DFT results

Calculations on the IrPtSi₂Zr₂(100) surface in Pmn2₁, no. 31 (7.8 Å film) with MACE-MPA-0 (machine-learned potential) yield a specific surface energy of 2.24 J/m².
Calculations on the InIr₂Mg(110) surface in Fm-3m, no. 225 (6.7 Å film) with HISS (remark: doubtful: it includes the strain energy of another functional's geometry) yield a specific surface energy of 1.99 J/m².
With PBEsol, we obtain for the (10-10) surface of Y2RuIn3 in P63/mmc (10.0 Å film) a specific surface energy of 1.11 J/m².
With rev-vdW-DF2, we obtain for the InSSc₂(11-20) surface in R3m, no. 160 (5.3 Å film) (remark: doubtful: it includes the strain energy of another functional's geometry) a specific surface energy of 1.20 J/m².
With PBEsol, we obtain for the Pd₂Sn₃Y₃(10-10) surface in P-62m, no. 189 (13.1 Å film) a specific surface energy of 1.42 J/m².
Calculations on the AsGaMg(100) surface in C2, no. 5 (3.7 Å film) with r²SCAN yield a specific surface energy of 0.51 J/m².
With AM05, we obtain for the Hg₂S₂Te₃Zn₃(010) surface in Imm2, no. 44 (8.5 Å film) (remark: doubtful: it includes the strain energy of another functional's geometry) a specific surface energy of 0.23 J/m².
Calculations on the C₄HfV₃(11-20) surface in R-3m, no. 166 (7.5 Å film) with MACE-MPA-0 (machine-learned potential) yield a specific surface energy of 2.31 J/m².
With r2SCAN+SOC, we obtain for the (110) surface of Ag2GeTe3 in Cmc21 (19.8 Å film) (remark: doubtful: it includes the strain energy of another functional's geometry) a specific surface energy of 0.21 J/m².
With EAM (force field), we obtain for the MoTa₂W₂(0001) surface in R-3m, no. 166 (13.7 Å film) a specific surface energy of 2.99 J/m².
Calculations on the BaGeIn(11-20) surface in P3m1, no. 156 (6.8 Å film) with HSE06 (remark: doubtful: it includes the strain energy of another functional's geometry) yield a specific surface energy of 0.61 J/m².
Calculations on the Fe₃Ni₂(100) surface in Pmna, no. 53 (4.0 Å film) with MACE-MPA-0 (machine-learned potential) yield a specific surface energy of 1.89 J/m².
Calculations on the CuMo₄Nb₅(101) surface in P4/mmm, no. 123 (9.4 Å film) with HSE06 (remark: doubtful: it includes the strain energy of another functional's geometry) yield a specific surface energy of 3.04 J/m².
With PBEsol, we obtain for the (010) surface of Nb11Mo in Cmmm (13.8 Å film) a specific surface energy of 2.35 J/m².
With HSEsol, we obtain for the ordered Mg₀.₅Zn₀.₅Sc(110) surface in P4mm, no. 99 (8.9 Å film) (remark: doubtful: it includes the strain energy of another functional's geometry) a specific surface energy of 1.14 J/m².
With r²SCAN, we obtain for the Cu₂NiSn₄(0001) surface in R-3m, no. 166 (8.8 Å film) a specific surface energy of 0.79 J/m².